DFT results

CuHg3AlO5 (P1) was studied in r²SCAN+rVV10, where its density ρ equals 9.34 g/cm^3, its energy relative to competing phases equals 34 meV/atom and its atomisation energy per atom equals 3.63 eV atom⁻¹.

Within r2SCAN, Ti2MnCu (Fm-3m, No. 225) is found to have a density ρ of 6.57 g/cm^3, an energy relative to competing phases of 73 meV/atom, an atomisation energy per atom of 4.19 eV atom⁻¹ and a density of states at the Fermi level of 0.88 per eV per atom.

Within r2SCAN, Sr3PtN2S2 (Cm, No. 8) is found to have a density ρ of 4.43 g/cm^3, an energy relative to competing phases of 95 meV/atom, an atomisation energy per atom of 4.77 eV atom⁻¹ and a density of states at the Fermi level of 0.07 per eV per atom.

Within r2SCAN, Al4GeC2 (R-3m, No. 166) is found to have a density ρ of 3.16 g/cm^3, an atomisation energy per atom of 4.68 eV atom⁻¹ and a density of states at the Fermi level of 0.098 per eV per atom.

Within r2SCAN, Y6O8(O2) (P21/m, No. 11) is found to have a density ρ of 5.39 g/cm^3, an energy relative to competing phases of 43 meV/atom and an atomisation energy per atom of 6.91 eV atom⁻¹.

Within r2SCAN, VCuSi (Pnma, No. 62) is found to have a density ρ of 6.25 g/cm^3, an energy relative to competing phases of 67 meV/atom, an atomisation energy per atom of 4.72 eV atom⁻¹ and a density of states at the Fermi level of 0.33 per eV per atom.

Within r²SCAN+U, Co4AsO7 (F-43m, No. 216) is found to have a density ρ of 4.91 g/cm^3, an energy relative to competing phases of 251 meV/atom and a density of states at the Fermi level of 0.23 per eV per atom.

Y3O3TeCl (P4mm, No. 99) was studied in r²SCAN+rVV10, where its density ρ equals 5.25 g/cm^3, its energy relative to competing phases equals 146 meV/atom, its atomisation energy per atom equals 6.41 eV atom⁻¹ and its density of states at the Fermi level equals 0.12 per eV per atom.

Within r2SCAN, RbAgSnBi2 (Pmc21, No. 26) is found to have a density ρ of 7.07 g/cm^3, an energy relative to competing phases of 99 meV/atom, an atomisation energy per atom of 2.40 eV atom⁻¹ and a density of states at the Fermi level of 0.28 per eV per atom.

Within r²SCAN+rVV10, spinel Sn2SiN4 is found to have a density ρ of 6.75 g/cm^3 and an atomisation energy per atom of 4.65 eV atom⁻¹.

Nb3Pd (Pm-3n, No. 223) was studied in r2SCAN, where its density ρ equals 9.23 g/cm^3, its energy relative to competing phases equals 25 meV/atom, its atomisation energy per atom equals 6.01 eV atom⁻¹ and its density of states at the Fermi level equals 1.04 per eV per atom.

Within r²SCAN+rVV10, Pt3GeSe5 (Cm) is found to have a density ρ of 9.46 g/cm^3, an energy relative to competing phases of 81 meV/atom, an atomisation energy per atom of 4.41 eV atom⁻¹ and a density of states at the Fermi level of 0.13 per eV per atom.

Within r²SCAN+U, Zn2FeScO5 (P63/mmc) is found to have a density ρ of 4.96 g/cm^3 and an energy relative to competing phases of 29 meV/atom.

Within r²SCAN+U+rVV10, V2OCl4 (P-1, No. 2) is found to have a density ρ of 2.75 g/cm^3 and an energy relative to competing phases of 134 meV/atom.

Within PBEsol, Ni11Sb (P-3m1) is found to have a density ρ of 9.59 g/cm^3, an energy relative to competing phases of 40 meV/atom and a density of states at the Fermi level of 1.78 per eV per atom.

Within r²SCAN+rVV10, ZrSnW2N6 (P-3, No. 147) is found to have a density ρ of 7.93 g/cm^3, an energy relative to competing phases of 154 meV/atom and an atomisation energy per atom of 6.11 eV atom⁻¹.

Ti3O4 (P42/mnm) was studied in r²SCAN+U, where its density ρ equals 4.59 g/cm^3 and its energy relative to competing phases equals 56 meV/atom.

CeMgCu4 (F-43m, No. 216) was studied in r2SCAN, where its density ρ equals 7.33 g/cm^3, its energy relative to competing phases equals 0 meV/atom, its atomisation energy per atom equals 3.69 eV atom⁻¹ and its density of states at the Fermi level equals 0.66 per eV per atom.

CrRuAl3 (P4/nmm, No. 129) was studied in r2SCAN, where its density ρ equals 5.65 g/cm^3, its energy relative to competing phases equals 59 meV/atom, its atomisation energy per atom equals 4.61 eV atom⁻¹ and its density of states at the Fermi level equals 0.13 per eV per atom.

HfSi2N4 (Pnma, No. 62) was studied in r2SCAN, where its density ρ equals 5.86 g/cm^3, its energy relative to competing phases equals 51 meV/atom and its atomisation energy per atom equals 6.41 eV atom⁻¹.

Ba3RuP3 (P1, No. 1) was studied in r2SCAN, where its density ρ equals 5.10 g/cm^3, its energy relative to competing phases equals 75 meV/atom, its atomisation energy per atom equals 4.35 eV atom⁻¹ and its density of states at the Fermi level equals 0.11 per eV per atom.

MnVSiO4 (Pnma, No. 62) was studied in r²SCAN+U, where its density ρ equals 4.15 g/cm^3 and its energy relative to competing phases equals 30 meV/atom.

Within r²SCAN+U+rVV10, YBiCoO6 (Pbcn, No. 60) is found to have a density ρ of 6.80 g/cm^3 and an energy relative to competing phases of 62 meV/atom.

Within r²SCAN+U+rVV10, CdMn2UO6 (P1, No. 1) is found to have a density ρ of 6.90 g/cm^3.

MgGaAl2ZrN5 (R3m, No. 160) was studied in r2SCAN, where its density ρ equals 4.60 g/cm^3, its energy relative to competing phases equals 76 meV/atom and its atomisation energy per atom equals 5.49 eV atom⁻¹.

Within r2SCAN, Nb2Be17 (I4/mcm) is found to have a density ρ of 3.08 g/cm^3, an atomisation energy per atom of 4.05 eV atom⁻¹ and a density of states at the Fermi level of 0.115 per eV per atom. Experimentally, Nb2Be17 (hR19, R-3m) has a density of 3.23 g/cm³.

Re2C (P63mc, No. 186) was studied in r2SCAN, where its density ρ equals 18.42 g/cm^3, its energy relative to competing phases equals 70 meV/atom, its atomisation energy per atom equals 7.58 eV atom⁻¹ and its density of states at the Fermi level equals 0.31 per eV per atom.

Ni2WAl (Fm-3m) was studied in r2SCAN, where its density ρ equals 10.82 g/cm^3, its energy relative to competing phases equals 249 meV/atom, its atomisation energy per atom equals 5.35 eV atom⁻¹ and its density of states at the Fermi level equals 0.59 per eV per atom.

PtAlCrSe4 (P21/m, No. 11) was studied in r²SCAN+rVV10, where its density ρ equals 6.44 g/cm^3, its energy relative to competing phases equals 24 meV/atom and its atomisation energy per atom equals 4.26 eV atom⁻¹.

Sn3SbAs (P63/mmc, No. 194) was studied in r²SCAN+rVV10, where its density ρ equals 6.45 g/cm^3, its energy relative to competing phases equals 271 meV/atom, its atomisation energy per atom equals 3.03 eV atom⁻¹ and its density of states at the Fermi level equals 0.35 per eV per atom.

Within r2SCAN, Fe4Rh3Pd (Im-3m, No. 229) is found to have a density ρ of 9.79 g/cm^3, an energy relative to competing phases of 42 meV/atom, an atomisation energy per atom of 5.06 eV atom⁻¹ and a density of states at the Fermi level of 0.85 per eV per atom.

Within r2SCAN, GdNbSiN4 (Fddd, No. 70) is found to have a density ρ of 6.01 g/cm^3, an energy relative to competing phases of 183 meV/atom and an atomisation energy per atom of 6.15 eV atom⁻¹.